First-principles data

[transition-state theory on ωB97M(2)//PBE0-D3(BJ)] gas-phase reaction PH2(OMe) → PH + MeOH (remark: not checked against measurements; the products need a change of spin): log10 of the high-pressure rate constant in s⁻¹ (200 °C) = -16.1, log10 of the high-pressure rate constant in s⁻¹ (300 °C) = -10.9, log10 of the high-pressure rate constant in s⁻¹ (400 °C) = -7.2
[transition-state theory on CCSD(T)//PBE0-D3(BJ)] gas-phase reaction Zr(NEtMe)(OMe)3 → ZrH(OMe)3 + MeN=CHMe (remark: not checked against measurements; the saddle lies below the separated products): log10 of the high-pressure rate constant in s⁻¹ (200 °C) = -5.0, log10 of the high-pressure rate constant in s⁻¹ (300 °C) = -1.8, log10 of the high-pressure rate constant in s⁻¹ (400 °C) = 0.4
[transition-state theory on ωB97M-V//PBE0-D3(BJ)] gas-phase reaction SiH3(NHEt) → SiH2 + EtNH2 (remark: not checked against measurements): log10 of the high-pressure rate constant in s⁻¹ (200 °C) = -19.0, log10 of the high-pressure rate constant in s⁻¹ (300 °C) = -13.3, log10 of the high-pressure rate constant in s⁻¹ (400 °C) = -9.4
[transition-state theory on PBE0-D3(BJ)] gas-phase reaction BMe2(OEt) → BMe2(OH) + C2H4 (remark: not checked against measurements): log10 of the high-pressure rate constant in s⁻¹ (200 °C) = -15.6, log10 of the high-pressure rate constant in s⁻¹ (300 °C) = -10.5, log10 of the high-pressure rate constant in s⁻¹ (400 °C) = -6.9
[transition-state theory on ωB97M(2)//PBE0-D3(BJ)] gas-phase reaction TaCl4(O2CH) → TaHCl4 + CO2 (remark: not checked against measurements): log10 of the high-pressure rate constant in s⁻¹ (200 °C) = -2.8, log10 of the high-pressure rate constant in s⁻¹ (300 °C) = 0.1, log10 of the high-pressure rate constant in s⁻¹ (400 °C) = 2.1
[transition-state theory on ωB97M-V//PBE0-D3(BJ)] gas-phase reaction Zr(vinyl)(NMe2)3 → ZrH(NMe2)3 + C2H2 (remark: not checked against measurements): log10 of the high-pressure rate constant in s⁻¹ (200 °C) = -7.8, log10 of the high-pressure rate constant in s⁻¹ (300 °C) = -4.1, log10 of the high-pressure rate constant in s⁻¹ (400 °C) = -1.4
[transition-state theory on CCSD(T)//PBE0-D3(BJ)] gas-phase reaction BiH2Me → BiH + CH4 (remark: not checked against measurements; the products need a change of spin): log10 of the high-pressure rate constant in s⁻¹ (200 °C) = -3.3, log10 of the high-pressure rate constant in s⁻¹ (300 °C) = -0.3, log10 of the high-pressure rate constant in s⁻¹ (400 °C) = 1.8
[transition-state theory on r2SCAN-D4//PBE0-D3(BJ)] gas-phase reaction Sc(OMe)3 → ScH(OMe)2 + HCHO (remark: not checked against measurements; the saddle lies below the separated products): log10 of the high-pressure rate constant in s⁻¹ (200 °C) = -12.9, log10 of the high-pressure rate constant in s⁻¹ (300 °C) = -7.5, log10 of the high-pressure rate constant in s⁻¹ (400 °C) = -3.7
[transition-state theory on ωB97M(2)//PBE0-D3(BJ)] gas-phase reaction Se(NHMe)2 → SeH(NHMe) + HN=CH2 (remark: not checked against measurements): log10 of the high-pressure rate constant in s⁻¹ (200 °C) = -10.6, log10 of the high-pressure rate constant in s⁻¹ (300 °C) = -6.3, log10 of the high-pressure rate constant in s⁻¹ (400 °C) = -3.4
[transition-state theory on CCSD(T)//PBE0-D3(BJ)] gas-phase reaction SiMe3(NHMe) → SiHMe3 + HN=CH2 (remark: not checked against measurements): log10 of the high-pressure rate constant in s⁻¹ (200 °C) = -25.7, log10 of the high-pressure rate constant in s⁻¹ (300 °C) = -19.1, log10 of the high-pressure rate constant in s⁻¹ (400 °C) = -14.4
[transition-state theory on CCSD(T)//PBE0-D3(BJ)] gas-phase reaction Sn(NMe2)2 → SnH(NMe2) + MeN=CH2 (remark: not checked against measurements): log10 of the high-pressure rate constant in s⁻¹ (200 °C) = -2.4, log10 of the high-pressure rate constant in s⁻¹ (300 °C) = 0.4, log10 of the high-pressure rate constant in s⁻¹ (400 °C) = 2.4
[transition-state theory on PBE0-D3(BJ)] gas-phase reaction SbH2(NiPr2) → SbH3 + iPrN=CMe2 (remark: not checked against measurements): log10 of the high-pressure rate constant in s⁻¹ (200 °C) = -14.5, log10 of the high-pressure rate constant in s⁻¹ (300 °C) = -9.6, log10 of the high-pressure rate constant in s⁻¹ (400 °C) = -6.2
[transition-state theory on PBE0-D3(BJ)] gas-phase reaction BiH2(OMe) → BiH + MeOH (remark: not checked against measurements; the products need a change of spin): log10 of the high-pressure rate constant in s⁻¹ (200 °C) = -2.9, log10 of the high-pressure rate constant in s⁻¹ (300 °C) = 0.0, log10 of the high-pressure rate constant in s⁻¹ (400 °C) = 2.0
[transition-state theory on r2SCAN-D4//PBE0-D3(BJ)] gas-phase reaction SiH3(hmds) → SiH2 + SiMe3(NHSiMe3), hmds: bis(trimethylsilyl)amido (remark: not checked against measurements; the saddle lies below the separated products): log10 of the high-pressure rate constant in s⁻¹ (200 °C) = -17.4, log10 of the high-pressure rate constant in s⁻¹ (300 °C) = -12.0, log10 of the high-pressure rate constant in s⁻¹ (400 °C) = -8.2
[transition-state theory on PBE0-D3(BJ)] the gas-phase reaction GeMe3(NHiPr) → GeHMe3 + HN=CMe2 (remark: not checked against measurements): log10 of the high-pressure rate constant in s⁻¹ (200 °C) = -18.9, log10 of the high-pressure rate constant in s⁻¹ (300 °C) = -13.4, log10 of the high-pressure rate constant in s⁻¹ (400 °C) = -9.4
[transition-state theory on ωB97M(2)//PBE0-D3(BJ)] the gas-phase reaction PbH4 → PbH2 + H2 (remark: not checked against measurements): log10 of the high-pressure rate constant in s⁻¹ (200 °C) = -5.3, log10 of the high-pressure rate constant in s⁻¹ (300 °C) = -1.9, log10 of the high-pressure rate constant in s⁻¹ (400 °C) = 0.6
[transition-state theory on CCSD(T)//PBE0-D3(BJ)] gas-phase reaction SiCl3(NEtMe) → SiCl3(NHMe) + C2H4 (remark: not checked against measurements): log10 of the high-pressure rate constant in s⁻¹ (200 °C) = -20.6, log10 of the high-pressure rate constant in s⁻¹ (300 °C) = -14.6, log10 of the high-pressure rate constant in s⁻¹ (400 °C) = -10.4
[transition-state theory on r2SCAN-D4//PBE0-D3(BJ)] the gas-phase reaction AsH2(NHMe) → AsH + MeNH2 (remark: not checked against measurements; the products need a change of spin): log10 of the high-pressure rate constant in s⁻¹ (200 °C) = -6.4, log10 of the high-pressure rate constant in s⁻¹ (300 °C) = -2.9, log10 of the high-pressure rate constant in s⁻¹ (400 °C) = -0.5
[transition-state theory on ωB97M(2)//PBE0-D3(BJ)] gas-phase reaction La(OEt)3 → La(OH)(OEt)2 + C2H4 (remark: not checked against measurements): log10 of the high-pressure rate constant in s⁻¹ (200 °C) = -17.1, log10 of the high-pressure rate constant in s⁻¹ (300 °C) = -11.7, log10 of the high-pressure rate constant in s⁻¹ (400 °C) = -7.8
[transition-state theory on ωB97M(2)//PBE0-D3(BJ)] gas-phase reaction GeH3(hmds) → GeH2 + SiMe3(NHSiMe3), hmds: bis(trimethylsilyl)amido (remark: not checked against measurements): log10 of the high-pressure rate constant in s⁻¹ (200 °C) = -12.4, log10 of the high-pressure rate constant in s⁻¹ (300 °C) = -7.9, log10 of the high-pressure rate constant in s⁻¹ (400 °C) = -4.8
[transition-state theory on ωB97M-V] gas-phase reaction Pb(OtBu)4 → Pb(OH)(OtBu)3 + Me2C=CH2 (remark: not checked against measurements): log10 of the high-pressure rate constant in s⁻¹ (200 °C) = -11.5, log10 of the high-pressure rate constant in s⁻¹ (300 °C) = -6.9, log10 of the high-pressure rate constant in s⁻¹ (400 °C) = -3.7
[transition-state theory on ωB97M(2)//PBE0-D3(BJ)] gas-phase reaction CrO2(OiPr)2 → CrO2H(OiPr) + Me2CO (remark: not checked against measurements): log10 of the high-pressure rate constant in s⁻¹ (200 °C) = -6.6, log10 of the high-pressure rate constant in s⁻¹ (300 °C) = -3.0, log10 of the high-pressure rate constant in s⁻¹ (400 °C) = -0.5
[transition-state theory on r2SCAN-D4//PBE0-D3(BJ)] the gas-phase reaction AlH2(vinyl) → AlH3 + C2H2 (remark: not checked against measurements; the saddle lies below the separated products): log10 of the high-pressure rate constant in s⁻¹ (200 °C) = -6.1, log10 of the high-pressure rate constant in s⁻¹ (300 °C) = -2.7, log10 of the high-pressure rate constant in s⁻¹ (400 °C) = -0.3
[transition-state theory on r2SCAN-D4//PBE0-D3(BJ)] the gas-phase reaction Sn(iPr)4 → SnH(iPr)3 + propene (remark: not checked against measurements): log10 of the high-pressure rate constant in s⁻¹ (200 °C) = -18.5, log10 of the high-pressure rate constant in s⁻¹ (300 °C) = -12.9, log10 of the high-pressure rate constant in s⁻¹ (400 °C) = -8.9